Computed values

the gas-phase dissociation Rh(PH3) → Rh + PH3; CCSD(T)//ωB97X-D3(BJ) (remark: not checked against measurements; a ground state's spin is unsure; an atom's spin-orbit lowering may be too small); bond dissociation energy at 0 K: 1.84 eV
gas-phase dissociation MoCl3(OMe) → MoCl2(OMe) + Cl; PBE0-D3(BJ)//ωB97X-D3(BJ) (remark: not checked against measurements); bond dissociation energy at 0 K: 3.39 eV
SiH₂F → SiH₂ + F (gas phase); r²SCAN-D4//ωB97X-D3(BJ) (remark: not checked against measurements); bond dissociation energy at 0 K: 5.67 eV
the gas-phase dissociation Pb(OH)3 → Pb(OH)2 + OH; ωB97M-V//ωB97X-D3(BJ) (remark: not checked against measurements); bond dissociation energy at 0 K: 0.88 eV
the gas-phase dissociation MoMeCl5 → MoCl5 + CH3; B2GP-PLYP-D3(BJ)//ωB97X-D3(BJ) (remark: not checked against measurements); bond dissociation energy at 0 K: 0.61 eV
reaction CHF₂CF₂CH₂F(g) → CHF₂CF₂(g) + CH₂F(g), parent molecule: 1,1,2,2,3-pentafluoropropane; r²SCAN-D4//ωB97X-D3(BJ) (remark: not checked against measurements); bond dissociation energy at 0 K: 3.66 eV
the gas-phase dissociation Ru(C4H6) → Ru + 1,3-C4H6, ligand: butadiene; ωB97M-V//ωB97X-D3(BJ) (remark: not checked against measurements; an atom's spin-orbit lowering may be too small); bond dissociation energy at 0 K: 2.31 eV
AlH(OH₂) → Al(OH₂) + H (gas phase); ωB97M-V//ωB97X-D3(BJ) (remark: not checked against measurements; a structure keeps a stray imaginary mode); bond dissociation energy at 0 K: 3.17 eV
gas-phase dissociation AlMe2(dmae) → AlMe2 + dmae, dmae: 2-dimethylaminoethoxo; PBE0-D3(BJ)//ωB97X-D3(BJ) (remark: not checked against measurements); bond dissociation energy at 0 K: 5.52 eV
the gas-phase dissociation GaH2(OH2) → GaH2 + H2O; PBE0-D3(BJ)//ωB97X-D3(BJ) (remark: not checked against measurements); bond dissociation energy at 0 K: 0.38 eV
gas-phase dissociation GeMe(NMe2) → GeMe + NMe2; r²SCAN-D4//ωB97X-D3(BJ) (remark: not checked against measurements); bond dissociation energy at 0 K: 3.13 eV
gas-phase dissociation Co(iPr-amd) → Co + iPr-amd, iPr-amd: N,N'-diisopropylacetamidinato; r²SCAN-D4//ωB97X-D3(BJ) (remark: not checked against measurements); bond dissociation energy at 0 K: 3.04 eV
reaction VO(OH)₃(g) → VO(OH)₂(g) + OH(g); CCSD(T)//ωB97X-D3(BJ) (remark: not checked against measurements; some of this molecule's thresholds have a large triples correction); bond dissociation energy at 0 K: 4.25 eV
gas-phase dissociation GaH2(NMe3) → GaH(NMe3) + H; ωB97M-V//ωB97X-D3(BJ) (remark: not checked against measurements); bond dissociation energy at 0 K: 1.95 eV
reaction MoOCl(OH)(g) → MoOCl(g) + OH(g); r²SCAN-D4//ωB97X-D3(BJ) (remark: not checked against measurements); bond dissociation energy at 0 K: 4.53 eV
the gas-phase dissociation Cu(hfac) → Cu + hfac, hfac: hexafluoroacetylacetonato; ωB97M-V//ωB97X-D3(BJ) (remark: not checked against measurements); bond dissociation energy at 0 K: 3.77 eV